DFT results

When Ag2Au3 (C2/m) is calculated with LDA (remark: doubtful: it includes the strain energy of another functional's geometry), the E_form is -0.02 eV per atom.
When InGa5P4As2 (P1) is calculated with PET-OMat-S (machine-learned potential), the E_form is -0.35 eV per atom.
We ran PBEsol on Hf2Si3C5 (I-4m2) and found that its E_form is -0.11 eV per atom.
When ordered TiGa0.5Al1.5 (Cmmm) is calculated with r2SCAN, the E_form is -0.48 eV per atom.
When CuZnSi (F-43m) is calculated with SevenNet-l3i5 (machine-learned potential), the E_form is 0.09 eV per atom.
We ran r2SCAN on Pd2K4SO5 (Cm) and found that its E_form is -0.93 eV per atom.
We ran SG4 on ZnLa2BaS5 (I4/mcm) and found that its E_form is -1.88 eV per atom.
We ran PBEsol on MoFe2ScN (P4/mmm) (remark: not the ground state) and found that its E_form is -0.27 eV per atom.
When TiHf2Se6 (R-3) is calculated with r2SCAN+rVV10 (remark: doubtful: it includes the strain energy of another functional's geometry), the E_form is -1.46 eV per atom.
We ran OFR2 on Cu2ZnBr4 (P-42m) and found that its E_form is -0.70 eV per atom.
When PbCdF6 (R-3) is calculated with PBEsol+D3, the E_form is -2.07 eV per atom.
When CdRh2In (Fm-3m) is calculated with RPA@r2SCAN, the E_form is -0.38 eV per atom.
We ran vdW-DF-cx on Al2Si2O7 (C2/m) and found that its E_form is -3.00 eV per atom. In experiments on Al2Si2O7 (phase not stated), the formation enthalpy is -767.5 kcal/mol (298 K).
We ran PET-OMAD-S (machine-learned potential) on Zr2Ta4C3 (P3m1) and found that its E_form is -0.64 eV per atom.
We ran r2SCAN-L on chalcopyrite ZnGeSb2 (I-42d) (remark: doubtful: it includes the strain energy of another functional's geometry) and found that its E_form is -0.05 eV per atom.
We ran r2SCAN on ordered ZnS0.375Se0.625 (R3m) and found that its E_form is -0.89 eV per atom.
When AlAu4Sc (F-43m) is calculated with OFR2, the E_form is -0.23 eV per atom.
We ran PBEsol on CdHe2TiF6 (Fm-3m) and found that its E_form is -2.36 eV per atom.
We ran PBEsol on YScIn2N4 (P4mm) and found that its E_form is -0.89 eV per atom.
When NiPd3Si2 (P-4m2) is calculated with r2SCAN+rVV10, the E_form is -0.53 eV per atom.
When Fe2MnGe3 (Cmmm) is calculated with MS1 (remark: doubtful: it includes the strain energy of another functional's geometry), the E_form is -0.20 eV per atom.
We ran OFR2 on CuKSe (P63/mmc) and found that its E_form is -0.73 eV per atom.
When Pb6SiO8 (F-43m) is calculated with HSE06, the E_form is -1.49 eV per atom.
When zinc blende strontium telluride is calculated with r2SCAN, the E_form is -1.72 eV per atom.
We ran PBEsol on AlHg2CuSeS3 (Cm) and found that its E_form is -0.47 eV per atom.
We ran LDA on TiIrCuGa (F-43m) and found that its E_form is -0.53 eV per atom.
We ran PET-MAD-S 1.6 (machine-learned potential) on Cs5F4Cl (C2/m) and found that its E_form is -2.73 eV per atom.
When ScZn3 (P63/mmc) is calculated with MS2 (remark: doubtful: it includes the strain energy of another functional's geometry), the E_form is -0.31 eV per atom.
When TaW2Si6 (Fmmm) is calculated with PET-OMAD-S (machine-learned potential), the E_form is -0.46 eV per atom.
We ran MS2 on Al6Pt3Nb2Ta (Cmmm) (remark: doubtful: it includes the strain energy of another functional's geometry) and found that its E_form is -0.64 eV per atom.
When Pt2TaZn (Pmm2) is calculated with PET-OMAD-S (machine-learned potential), the E_form is -0.55 eV per atom.
We ran PBEsol on HgMg2O3 (P4/nmm) and found that its E_form is -1.85 eV per atom.